Relaxed structures from a DFT study of Ca on Ga's site at the threading edge (a-type) dislocation in GaN (P63mc)

They can include metastable forms and reference structures, such as a clean host or a free molecule. Learned potentials proposed many of the starting structures, and made any amorphous part.

The defect in the dipole's cell (CaGa339N340, net moment 1 μB), relaxed in r2SCAN:
680
Lattice="27.1054 0 -0.0001 1.511 27.6512 -0.0001 0 0 10.3674" pbc="T T T"
Ga 22.856 1.601 0.001
Ga 26.246 1.751 0.002
Ga 2.555 1.934 0.002
Ga 4.122 4.734 0.002
Ga 7.865 4.755 0.001
Ga 21.072 9.767 0.001
Ga 24.166 9.842 0.003
Ga 27.196 10.039 0.003
Ga 22.579 12.553 0.004
Ga 25.59 12.755 0.004
Ga 1.446 13.054 0.003
Ga 4.453 13.266 0.002
Ga 7.516 13.289 0
Ga 26.982 15.762 0.007
Ga 2.897 15.973 0.007
Ga 9.049 16.018 0.001
Ga 5.971 16.057 0.004
Ga 25.33 18.472 0.007
Ga 1.271 18.681 0.015
Ga 10.627 18.75 0
Ga 4.379 18.797 0.008
Ga 7.51 18.817 0.004
Ga 23.183 21.133 0.018
Ga 26.497 21.336 0
Ga 2.658 21.491 0.009
Ga 9.12 21.543 0
Ga 5.895 21.559 0.004
Ga 21.012 23.708 0.001
Ga 24.534 23.912 0.015
Ga 27.949 24.104 0.011
Ga 4.199 24.245 0.005
Ga 7.508 24.286 0.001
Ga 22.712 26.495 0.002
Ga 26.136 26.664 0.007
Ga 2.443 26.843 0.005
Ga 5.835 26.994 0.001
Ga 9.175 26.993 -0.001
N 17.975 9.81 1.943
N 21.077 9.769 1.944
N 24.173 9.846 1.946
N 14.904 9.956 1.944
N 27.213 10.046 1.946
N 11.877 10.15 1.943
N 3.035 10.374 1.927
N 8.942 10.423 1.924
N 5.987 10.652 1.902
N 19.525 12.546 1.932
N 22.578 12.558 1.937
N 16.501 12.702 1.935
N 25.586 12.76 1.943
N 13.509 12.921 1.94
N 1.437 13.063 1.942
N 10.533 13.14 1.937
N 4.438 13.295 1.933
N 7.526 13.318 1.931
N 21.048 15.25 1.919
N 18.044 15.419 1.923
N 24.027 15.436 1.93
N 15.085 15.691 1.934
N 26.976 15.772 1.949
N 12.088 15.884 1.938
N 2.886 15.991 1.946
N 9.058 16.035 1.94
N 5.97 16.072 1.943
N 19.605 18.046 1.872
N 22.446 18.084 1.907
N 16.709 18.45 1.923
N 25.371 18.471 1.941
N 13.691 18.624 1.936
N 7.512 18.823 1.948
N 10.627 18.76 1.943
N 18.588 21.242 1.865
N 23.281 21.158 1.941
N 15.515 21.294 1.945
N 12.324 21.448 1.948
N 19.519 1.532 1.964
N 16.187 1.593 1.964
N 22.855 1.571 1.967
N 26.248 1.722 1.967
N 12.809 1.757 1.963
N 2.559 1.909 1.969
N 9.417 1.929 1.967
N 5.993 2.089 1.974
N 17.879 4.279 1.959
N 21.163 4.261 1.96
N 24.471 4.33 1.962
N 14.582 4.375 1.96
N 0.729 4.49 1.965
N 11.237 4.541 1.963
N 4.167 4.706 1.973
N 7.815 4.729 1.973
N 19.523 7.005 1.952
N 22.733 7.024 1.954
N 16.32 7.074 1.952
N 25.956 7.136 1.956
N 13.117 7.216 1.954
N 2.093 7.356 1.954
N 9.889 7.418 1.952
N 5.212 7.796 1.952
N 6.78 7.809 1.953
N 1.285 18.697 1.956
N 4.384 18.804 1.952
N 26.578 21.35 1.956
N 2.681 21.487 1.961
N 9.118 21.539 1.953
N 5.901 21.553 1.957
N 21.01 23.634 1.982
N 17.477 23.936 1.96
N 24.547 23.882 1.982
N 14.13 24.068 1.955
N 27.956 24.081 1.971
N 4.2 24.225 1.966
N 10.807 24.213 1.958
N 7.507 24.27 1.962
N 19.343 26.47 1.969
N 22.709 26.457 1.973
N 26.136 26.629 1.971
N 15.924 26.658 1.962
N 2.442 26.813 1.968
N 12.549 26.82 1.962
N 5.831 26.969 1.968
N 9.178 26.97 1.966
Ca 20.436 20.1 2.187
Ga 17.846 0.68 2.59
Ga 21.188 0.67 2.593
Ga 14.461 0.841 2.591
Ga 24.581 0.82 2.596
Ga 0.888 1 2.596
Ga 11.08 1.008 2.592
Ga 4.308 1.172 2.593
Ga 7.679 1.175 2.591
Ga 16.213 3.442 2.59
Ga 19.518 3.381 2.592
Ga 22.828 3.419 2.593
Ga 12.875 3.596 2.591
Ga 26.184 3.561 2.594
Ga 2.483 3.75 2.598
Ga 9.495 3.773 2.596
Ga 5.994 3.968 2.598
Ga 17.905 6.122 2.591
Ga 21.133 6.103 2.592
Ga 14.682 6.219 2.59
Ga 24.373 6.171 2.593
Ga 0.53 6.327 2.593
Ga 11.446 6.382 2.59
Ga 3.82 6.53 2.593
Ga 8.174 6.556 2.593
Ga 19.516 8.843 2.593
Ga 16.398 8.915 2.592
Ga 22.649 8.86 2.595
Ga 25.76 8.971 2.598
Ga 13.322 9.06 2.593
Ga 1.703 9.181 2.599
Ga 10.291 9.251 2.595
Ga 4.612 9.553 2.592
Ga 7.379 9.572 2.59
Ga 17.974 11.643 2.589
Ga 21.054 11.596 2.592
Ga 24.136 11.673 2.598
Ga 14.943 11.8 2.589
Ga 27.158 11.885 2.596
Ga 11.947 12.002 2.589
Ga 3.011 12.194 2.595
Ga 8.974 12.244 2.591
Ga 5.99 12.408 2.593
Ga 19.502 14.362 2.581
Ga 22.576 14.365 2.597
Ga 16.497 14.539 2.583
Ga 25.594 14.583 2.598
Ga 13.528 14.772 2.585
Ga 1.445 14.892 2.598
Ga 10.532 14.973 2.59
Ga 4.45 15.099 2.598
Ga 7.51 15.122 2.595
Ga 20.998 17.034 2.588
Ga 24.029 17.222 2.587
Ga 18.081 17.261 2.562
Ga 15.148 17.543 2.577
Ga 26.951 17.604 2.604
Ga 12.124 17.723 2.586
Ga 2.867 17.813 2.602
Ga 5.957 17.892 2.596
Ga 9.057 17.859 2.592
Ga 17.073 20.277 2.558
Ga 25.148 20.309 2.625
Ga 1.131 20.52 2.602
Ga 13.879 20.455 2.577
Ga 4.314 20.63 2.596
Ga 10.7 20.59 2.586
Ga 7.51 20.652 2.591
Ga 19.087 22.948 2.585
Ga 22.879 22.937 2.612
Ga 15.756 23.119 2.573
Ga 26.318 23.169 2.604
Ga 2.566 23.316 2.598
Ga 12.433 23.28 2.583
Ga 5.867 23.386 2.593
Ga 9.146 23.373 2.589
Ga 21.017 25.546 2.588
Ga 17.579 25.75 2.591
Ga 24.464 25.725 2.596
Ga 14.2 25.9 2.587
Ga 27.886 25.915 2.598
Ga 4.169 26.065 2.595
Ga 7.506 26.113 2.591
Ga 10.835 26.054 2.589
Ga 22.853 19.597 2.967
N 17.91 6.127 4.544
N 21.127 6.111 4.545
N 14.707 6.219 4.543
N 24.348 6.177 4.545
N 0.449 6.32 4.543
N 11.531 6.368 4.54
N 3.563 6.489 4.523
N 8.437 6.513 4.522
N 19.514 8.839 4.537
N 16.401 8.906 4.536
N 22.643 8.857 4.539
N 13.339 9.044 4.535
N 25.743 8.963 4.538
N 1.665 9.162 4.534
N 10.332 9.227 4.532
N 4.54 9.539 4.503
N 7.454 9.557 4.503
N 17.967 11.629 4.529
N 21.056 11.588 4.532
N 24.143 11.665 4.536
N 14.937 11.783 4.531
N 27.163 11.873 4.537
N 11.943 11.981 4.533
N 3.006 12.191 4.527
N 8.979 12.237 4.524
N 5.99 12.372 4.513
N 19.501 14.344 4.514
N 22.59 14.359 4.527
N 16.493 14.526 4.522
N 25.599 14.582 4.535
N 13.518 14.749 4.53
N 1.448 14.886 4.537
N 10.524 14.96 4.531
N 4.455 15.083 4.532
N 7.502 15.105 4.53
N 21.043 17.014 4.508
N 18.085 17.243 4.497
N 24.005 17.261 4.531
N 15.149 17.52 4.523
N 26.928 17.609 4.546
N 12.122 17.71 4.533
N 2.861 17.806 4.544
N 9.051 17.849 4.537
N 5.952 17.886 4.54
N 20.214 19.878 4.534
N 17.127 20.26 4.525
N 13.902 20.453 4.537
N 10.704 20.591 4.542
N 7.507 20.656 4.546
N 15.776 23.137 4.545
N 12.437 23.296 4.548
N 17.842 0.703 4.558
N 21.193 0.698 4.56
N 14.464 0.86 4.555
N 24.583 0.852 4.559
N 0.887 1.032 4.56
N 11.081 1.032 4.556
N 4.313 1.206 4.564
N 7.674 1.206 4.562
N 19.517 3.397 4.552
N 22.827 3.44 4.554
N 16.214 3.458 4.551
N 12.884 3.609 4.552
N 26.176 3.582 4.555
N 2.47 3.766 4.562
N 9.509 3.783 4.56
N 5.994 4.028 4.574
N 21.766 19.892 4.569
N 25.018 20.343 4.604
N 28.205 20.527 4.558
N 4.305 20.635 4.551
N 19.19 22.959 4.559
N 22.861 22.962 4.583
N 26.312 23.186 4.571
N 2.561 23.335 4.562
N 5.865 23.402 4.555
N 9.145 23.388 4.551
N 21.026 25.583 4.565
N 17.594 25.756 4.558
N 24.466 25.757 4.563
N 14.202 25.924 4.553
N 27.886 25.948 4.562
N 4.171 26.094 4.56
N 7.505 26.135 4.556
N 10.831 26.08 4.555
Ga 4.885 7.714 5.087
Ga 7.111 7.733 5.088
Ga 19.637 18.128 5.143
Ga 18.845 21.108 5.148
Ga 16.183 1.617 5.181
Ga 19.517 1.555 5.183
Ga 22.856 1.601 5.185
Ga 12.814 1.775 5.182
Ga 26.246 1.753 5.186
Ga 2.556 1.936 5.185
Ga 9.424 1.95 5.182
Ga 5.995 2.123 5.181
Ga 17.879 4.293 5.181
Ga 21.16 4.279 5.182
Ga 24.464 4.35 5.182
Ga 14.588 4.389 5.178
Ga 0.71 4.506 5.18
Ga 11.259 4.55 5.176
Ga 4.122 4.734 5.185
Ga 7.865 4.755 5.185
Ga 19.52 7.011 5.181
Ga 22.718 7.031 5.182
Ga 16.331 7.077 5.179
Ga 25.911 7.14 5.182
Ga 13.165 7.214 5.177
Ga 1.947 7.348 5.181
Ga 10.041 7.406 5.179
Ga 17.972 9.806 5.182
Ga 21.072 9.767 5.184
Ga 24.166 9.842 5.188
Ga 14.91 9.947 5.181
Ga 27.197 10.037 5.188
Ga 11.896 10.136 5.182
Ga 3.014 10.373 5.182
Ga 8.969 10.42 5.179
Ga 5.991 10.576 5.169
Ga 19.517 12.541 5.181
Ga 22.579 12.554 5.189
Ga 16.496 12.696 5.178
Ga 25.593 12.751 5.189
Ga 13.503 12.902 5.178
Ga 1.446 13.054 5.187
Ga 10.529 13.128 5.181
Ga 4.454 13.266 5.186
Ga 7.516 13.289 5.183
Ga 21.035 15.25 5.183
Ga 18.054 15.428 5.167
Ga 24.026 15.44 5.199
Ga 15.083 15.671 5.173
Ga 26.983 15.763 5.191
Ga 12.084 15.868 5.18
Ga 2.898 15.973 5.192
Ga 9.05 16.018 5.185
Ga 5.972 16.057 5.188
Ga 22.42 18.083 5.228
Ga 16.738 18.425 5.16
Ga 25.335 18.479 5.202
Ga 13.706 18.61 5.176
Ga 1.277 18.687 5.198
Ga 10.629 18.75 5.183
Ga 4.383 18.797 5.192
Ga 7.511 18.817 5.187
Ga 23.24 21.155 5.23
Ga 15.577 21.289 5.159
Ga 12.343 21.449 5.176
Ga 26.557 21.362 5.228
Ga 2.675 21.494 5.194
Ga 9.123 21.543 5.183
Ga 5.901 21.56 5.188
Ga 21.013 23.707 5.191
Ga 17.512 23.907 5.182
Ga 24.551 23.922 5.2
Ga 14.141 24.08 5.177
Ga 27.959 24.115 5.195
Ga 4.203 24.248 5.189
Ga 10.809 24.229 5.181
Ga 7.509 24.287 5.185
Ga 19.337 26.499 5.182
Ga 22.714 26.495 5.185
Ga 15.931 26.671 5.184
Ga 26.139 26.668 5.19
Ga 2.446 26.847 5.189
Ga 12.55 26.842 5.182
Ga 5.837 26.996 5.185
Ga 9.176 26.994 5.183
N 19.518 1.532 7.148
N 16.188 1.592 7.147
N 12.812 1.753 7.147
N 17.879 4.279 7.142
N 21.163 4.262 7.143
N 24.471 4.332 7.146
N 14.582 4.375 7.143
N 0.73 4.492 7.149
N 11.238 4.54 7.147
N 19.523 7.007 7.136
N 22.733 7.026 7.138
N 16.321 7.075 7.136
N 25.955 7.139 7.14
N 13.118 7.216 7.137
N 2.093 7.358 7.138
N 9.89 7.418 7.136
N 5.211 7.797 7.136
N 6.78 7.809 7.136
N 17.976 9.814 7.127
N 21.077 9.774 7.128
N 24.171 9.852 7.131
N 14.905 9.957 7.128
N 27.211 10.049 7.13
N 11.877 10.149 7.127
N 3.035 10.375 7.11
N 8.942 10.422 7.108
N 5.987 10.652 7.086
N 19.526 12.556 7.117
N 22.574 12.574 7.122
N 16.503 12.705 7.119
N 25.583 12.769 7.128
N 13.509 12.92 7.123
N 1.436 13.066 7.126
N 10.533 13.14 7.12
N 4.438 13.295 7.117
N 7.526 13.317 7.115
N 21.038 15.285 7.101
N 18.048 15.426 7.1
N 24.023 15.465 7.129
N 15.084 15.688 7.117
N 26.974 15.78 7.131
N 12.088 15.884 7.122
N 2.886 15.992 7.13
N 9.058 16.035 7.124
N 5.97 16.071 7.127
N 19.573 18.114 7.078
N 22.489 18.132 7.122
N 16.69 18.444 7.099
N 25.363 18.496 7.14
N 13.684 18.626 7.119
N 1.287 18.699 7.138
N 4.384 18.803 7.136
N 7.511 18.823 7.132
N 10.623 18.761 7.127
N 18.585 21.161 7.099
N 23.458 21.172 7.148
N 15.485 21.307 7.114
N 2.684 21.486 7.147
N 9.115 21.54 7.136
N 12.314 21.451 7.13
N 5.901 21.553 7.141
N 17.499 23.897 7.143
N 14.131 24.068 7.139
N 10.806 24.214 7.142
N 7.507 24.271 7.146
N 15.932 26.646 7.147
N 12.549 26.82 7.146
N 9.178 26.971 7.15
N 22.855 1.573 7.15
N 26.249 1.724 7.15
N 2.56 1.91 7.153
N 9.418 1.929 7.15
N 5.993 2.089 7.158
N 4.167 4.707 7.157
N 7.815 4.729 7.157
N 26.591 21.35 7.174
N 21.027 23.644 7.162
N 24.559 23.899 7.163
N 27.959 24.085 7.155
N 4.2 24.226 7.15
N 19.345 26.466 7.152
N 22.712 26.461 7.156
N 26.139 26.635 7.155
N 2.444 26.815 7.152
N 5.831 26.969 7.152
Ga 21.023 17.083 7.748
Ga 18.053 17.249 7.744
Ga 19.893 19.935 7.686
Ga 22.124 19.955 7.715
Ga 16.973 20.267 7.741
Ga 17.845 0.677 7.774
Ga 21.189 0.673 7.776
Ga 14.465 0.834 7.774
Ga 24.583 0.823 7.78
Ga 0.888 1.002 7.781
Ga 11.08 1.008 7.776
Ga 4.308 1.172 7.777
Ga 7.679 1.175 7.775
Ga 16.213 3.441 7.774
Ga 19.517 3.381 7.775
Ga 22.828 3.421 7.776
Ga 12.876 3.593 7.774
Ga 26.184 3.563 7.778
Ga 2.483 3.751 7.782
Ga 9.496 3.772 7.779
Ga 5.995 3.968 7.781
Ga 17.905 6.123 7.775
Ga 21.133 6.105 7.776
Ga 14.683 6.219 7.774
Ga 24.373 6.172 7.777
Ga 0.529 6.329 7.776
Ga 11.447 6.382 7.773
Ga 3.819 6.531 7.777
Ga 8.174 6.556 7.777
Ga 19.517 8.845 7.776
Ga 16.399 8.917 7.776
Ga 22.649 8.863 7.779
Ga 25.758 8.975 7.782
Ga 13.322 9.06 7.777
Ga 1.702 9.183 7.783
Ga 10.291 9.251 7.779
Ga 4.612 9.553 7.775
Ga 7.378 9.572 7.773
Ga 17.977 11.647 7.773
Ga 21.055 11.602 7.776
Ga 24.132 11.682 7.78
Ga 14.944 11.801 7.773
Ga 27.155 11.89 7.78
Ga 11.947 12.002 7.773
Ga 3.009 12.196 7.779
Ga 8.974 12.244 7.775
Ga 5.989 12.408 7.777
Ga 19.507 14.374 7.769
Ga 22.571 14.388 7.778
Ga 16.499 14.541 7.764
Ga 25.586 14.598 7.781
Ga 13.526 14.769 7.769
Ga 1.44 14.896 7.781
Ga 10.532 14.972 7.773
Ga 4.449 15.099 7.782
Ga 7.509 15.122 7.778
Ga 24.017 17.281 7.785
Ga 15.132 17.536 7.762
Ga 26.942 17.616 7.783
Ga 12.118 17.722 7.77
Ga 2.864 17.813 7.785
Ga 5.955 17.892 7.78
Ga 9.055 17.858 7.776
Ga 25.085 20.314 7.789
Ga 1.128 20.519 7.792
Ga 13.859 20.457 7.76
Ga 4.313 20.63 7.781
Ga 10.694 20.59 7.77
Ga 7.508 20.652 7.776
Ga 19.144 22.923 7.756
Ga 22.897 22.942 7.786
Ga 15.755 23.122 7.76
Ga 26.32 23.168 7.79
Ga 2.565 23.315 7.781
Ga 12.431 23.281 7.766
Ga 5.867 23.387 7.777
Ga 9.145 23.374 7.773
Ga 21.023 25.549 7.772
Ga 17.589 25.727 7.77
Ga 24.468 25.733 7.782
Ga 14.2 25.9 7.771
Ga 27.887 25.917 7.782
Ga 4.169 26.065 7.779
Ga 7.506 26.113 7.775
Ga 10.835 26.055 7.773
N 17.841 0.704 9.741
N 21.193 0.698 9.744
N 24.582 0.849 9.743
N 14.464 0.861 9.737
N 0.886 1.029 9.744
N 11.081 1.032 9.74
N 4.312 1.205 9.747
N 7.673 1.206 9.746
N 19.517 3.397 9.736
N 22.827 3.439 9.737
N 16.214 3.458 9.735
N 12.884 3.609 9.735
N 26.176 3.582 9.739
N 2.47 3.765 9.746
N 9.509 3.783 9.744
N 17.91 6.127 9.728
N 21.127 6.111 9.729
N 14.707 6.219 9.726
N 24.348 6.177 9.729
N 0.448 6.32 9.726
N 11.531 6.368 9.724
N 3.562 6.489 9.706
N 8.437 6.513 9.706
N 19.514 8.839 9.72
N 16.401 8.905 9.719
N 22.644 8.857 9.722
N 13.339 9.044 9.718
N 25.743 8.963 9.721
N 1.664 9.163 9.718
N 10.332 9.226 9.716
N 4.54 9.538 9.687
N 7.453 9.557 9.686
N 17.966 11.628 9.711
N 21.056 11.588 9.715
N 24.143 11.665 9.718
N 14.936 11.782 9.714
N 27.161 11.875 9.72
N 11.942 11.98 9.717
N 3.006 12.191 9.71
N 8.979 12.237 9.707
N 5.99 12.372 9.697
N 19.497 14.343 9.7
N 22.588 14.358 9.707
N 16.489 14.522 9.703
N 25.595 14.589 9.719
N 13.516 14.748 9.713
N 1.447 14.886 9.721
N 10.523 14.96 9.714
N 4.454 15.083 9.716
N 7.501 15.105 9.713
N 21.042 16.999 9.658
N 18.067 17.232 9.67
N 23.99 17.281 9.716
N 15.145 17.519 9.707
N 26.925 17.606 9.725
N 12.12 17.71 9.717
N 2.857 17.806 9.728
N 9.05 17.85 9.721
N 5.95 17.886 9.724
N 17.108 20.249 9.696
N 13.9 20.454 9.722
N 28.178 20.52 9.749
N 4.294 20.635 9.736
N 10.702 20.591 9.727
N 7.503 20.656 9.731
N 19.192 22.97 9.717
N 15.776 23.133 9.731
N 2.554 23.331 9.745
N 12.436 23.296 9.731
N 5.862 23.401 9.739
N 9.143 23.387 9.734
N 17.593 25.758 9.737
N 14.202 25.924 9.736
N 27.881 25.94 9.747
N 4.169 26.091 9.744
N 7.504 26.135 9.74
N 10.83 26.079 9.739
N 5.994 4.027 9.758
N 20.224 19.863 9.797
N 21.793 19.868 9.773
N 24.924 20.305 9.754
N 22.849 22.96 9.754
N 26.294 23.175 9.757
N 21.025 25.586 9.75
N 24.463 25.753 9.75
Ga 4.885 7.714 10.271
Ga 7.111 7.732 10.271
Ga 18.765 21.158 10.337
Ga 16.183 1.618 10.365
Ga 19.517 1.555 10.366
Ga 12.813 1.776 10.365
Ga 9.424 1.949 10.366
Ga 5.995 2.122 10.365
Ga 17.878 4.293 10.364
Ga 21.16 4.279 10.366
Ga 24.464 4.35 10.365
Ga 14.588 4.389 10.362
Ga 0.71 4.505 10.363
Ga 11.259 4.55 10.36
Ga 19.52 7.011 10.365
Ga 22.719 7.031 10.366
Ga 16.331 7.076 10.363
Ga 25.911 7.14 10.365
Ga 13.164 7.214 10.361
Ga 1.946 7.348 10.365
Ga 10.041 7.406 10.363
Ga 17.972 9.805 10.365
Ga 14.909 9.946 10.364
Ga 11.895 10.135 10.365
Ga 3.013 10.373 10.365
Ga 8.969 10.42 10.362
Ga 5.99 10.576 10.352
Ga 19.516 12.538 10.365
Ga 16.494 12.693 10.362
Ga 13.502 12.901 10.362
Ga 10.528 13.128 10.365
Ga 21.036 15.247 10.365
Ga 18.046 15.418 10.361
Ga 24.018 15.449 10.365
Ga 15.08 15.669 10.358
Ga 12.083 15.868 10.364
Ga 19.63 18.047 10.36
Ga 22.404 18.101 10.355
Ga 16.734 18.417 10.357
Ga 13.704 18.609 10.362
Ga 15.569 21.289 10.364
Ga 12.34 21.45 10.363
Ga 17.511 23.916 10.364
Ga 14.14 24.08 10.362
Ga 10.808 24.229 10.365
Ga 19.335 26.5 10.365
Ga 15.931 26.673 10.366
Ga 12.55 26.842 10.366
